bare Mo(110), band of the Mo-C stretch of CH3 bonded to In and Mo (one mode per cell) at the reacting site after the step InMe3 → InMe2* + Me*, 1.1 nm² cell
functional: r²SCAN+rVV10
remark: such values missed their lab check in r2SCAN+rVV10; the product may have lower forms
harmonic normal-mode frequency: 369 cm^-1
harmonic wavenumber with deuterium substituted for hydrogen: 313 cm^-1

the reaction AlI2* + CuCl* → AlClI2* + Cu* on Al/Cu-terminated η2-CuAl(001) (axes b < c < a)
functional: optB88-vdW//rev-vdW-DF2
remark: the same calculation in rev-vdW-DF2 missed its lab check
activation barrier from reactants adsorbed at infinite separation: 0.38 eV

germanium substituting for gallium near the interface of amorphous HfO2 on amorphous InGa3Zn2O8, 0.6 Å into the amorphous InGa3Zn2O8 from interface 2, at a site bonded to 4 O, Fermi level at the VBM of amorphous InGa3Zn2O8, against Ge and α-Ga
functional: hybrid DFT (HSE06)
remark: one site in one model; includes a wider rearrangement of the stack; not converged with the cell's size; a hybrid's energy for a metal is a doubtful reference; not checked against measurements
ΔH_f (q = +1): -1.72 eV

cubic gold in Fm-3m, no. 225, iridium diffusion by exchange with a vacancy, substitutional on the Au site, paired with V_Au
functional: DFT (r2SCAN)
Bader charge on Ir at the saddle point: 0.04 e
m_Ir at the TS: 0 Bohr magnetons
V_rel (saddle point): -5.7 Å³
shortest Ir-Au interatomic distance at the saddle point: 2.67 angstrom

bare cubic TaN(100), distorted, Cl atom (bonded to Si, and to Ta of the surface; Cl-Si 2.28 Å, Cl-surface Ta 2.62 Å; one of 2 alike) of intact adsorbed Si2Cl6, coverage 0.65 per nm²
functional: RPBE ΔSCF on r²SCAN+rVV10 geometries
remark: its lab check passed, but had no case like this; the thin slab distorts; the surface is metastable, as it has a lower form; partly dissociated, with a bond stretched by over 18%; the slab is probably too thin, so it may be 0.4 eV off
Cl 2p3/2 core-level binding energy (CLBE, Fermi-level reference, aligned to one measured peak): 199.88 eV

InP in F-43m, Ge on P's site at the In core of the 30° Shockley partial, Burgers vector 1/6⟨112⟩, line along ⟨110⟩, glide plane (111), core structure: glide set, with its core atoms paired along the line, one defect per 16.7 Å of line
functional: HSE06 on r²SCAN geometries
remark: the same calculation in r2SCAN missed its lab check in Si; includes the potential of a charged line, which depends on the cell
binding energy to the dislocation (positive = attractive) at a Fermi level 0.83 eV above the VBM: 0.70 eV
binding energy to the dislocation (positive = attractive) at a Fermi level 1.33 eV above the VBM: 0.20 eV

supported Co_6 cluster on a single layer of MoTe2, most favorable adsorption geometry found, cluster unreacted with the surface
functional: DFT (PBEsol)
remark: the same calculation in r2SCAN+rVV10 missed its lab check; an atom lies within the surface; includes the cost of raising sunken adatoms to the surface; a larger cell may hold a lower, longer shape; rests on an intact structure that is metastable against reacting with the surface
binding energy per atom relative to isolated adatoms (positive = bound): -0.63 eV
adatom detachment energy (one atom, final state an isolated adatom): -0.47 eV

the reaction CH3C(CH2)CH3* → CH3C(CH2)CH2* + H* on Al-terminated NiAl(100)
functional: harmonic transition-state theory on rev-vdW-DF2
remark: this method missed its lab check on barriers
log10 of the forward rate coefficient in s⁻¹ at 200 °C: 2.8
log10 of the forward rate coefficient in s⁻¹ at 300 °C: 4.5
log10 of the forward rate coefficient in s⁻¹ at 400 °C: 5.7
300 °C reverse rate constant per site at unit coverages, log10(k/s⁻¹): 0.5
common logarithm of the reaction probability per molecule striking the surface from the gas at 300 °C: 0.0

N dangling-bond defect (two N–Ga back bonds, one N–Al) after F addition, in the interfacial region of Al2O3 on Al0.25Ga0.75N(0001), 1.3 Å into the Al0.25Ga0.75N from its (000-1) nitrogen-face interface with Al2O3 (interface 2)
functional: HISS
remark: one site in one model; a lower structure may be missing; the passivant doesn't stay bonded at the defect; the defect moves or rebonds away from this site; the same calculation in HSE06 missed its lab check
(0/-1) charge transition level above the VBM of Al0.25Ga0.75N: 1.57 eV
(-1/-2) charge transition level above the VBM of Al0.25Ga0.75N: 2.49 eV

gaseous Ir(iPr-amd)(C2H4), name: (N,N'-diisopropylacetamidinato)(ethylene)iridium
functional: ωB97X-D3(BJ)
min. Ir-N distance (centre to ligand): 1.998 angstrom
longest center-to-ligand Ir–N distance: 2.093 angstrom
min. Ir-C distance (centre to ligand): 2.067 angstrom
longest center-to-ligand Ir–C distance: 2.080 angstrom
smallest C2H4-Ir-N angle: 111 degrees
largest C2H4-Ir-N angle: 174 degrees

amorphous indium gallium zinc oxide with an atomic ratio of In:Ga:Zn = 1:1:4, O atom (bonded to 1 In, 1 Ga and 1 Zn; to 1 In, 2 Ga and 1 Zn without the defect; 2.70 Å from the defect) at an O vacancy (charge 0; the missing O was bonded to 1 In and 2 Zn; nearest metals Zn at 1.6 Å, Zn at 1.7 Å, In at 1.8 Å, Zn at 2.8 Å and In at 3.0 Å)
functional: DFT (r2SCAN)
remark: not checked against measurements; a learned potential made the glass; with the core hole its sign may differ
initial-state O 1s binding energy relative to the average for oxygen in the defect-free film: -0.49 eV
O 1s binding energy shift without final-state effects, relative to the same atom in the absence of the defect: -0.75 eV

amorphous indium gallium zinc oxide with an atomic ratio of In:Ga:Zn = 1:2:1, In atom (bonded to 5 O; 3.08 Å from the defect) at an O vacancy holding one H (charge -1; as H on metal; the missing O was bonded to 1 In and 2 Ga; nearest metals Ga at 1.7 Å, Ga at 2.1 Å, Ga at 2.5 Å, In at 3.2 Å and In at 3.4 Å)
functional: LAK on r²SCAN geometries
remark: such values missed their lab check, which had only other elements; a learned potential made the glass; metals trap two of the electrons, and in HSE06 such forms are almost never as stable as charge +1; includes a lasting rearrangement of the glass
¹¹⁵In C_Q: -283 MHz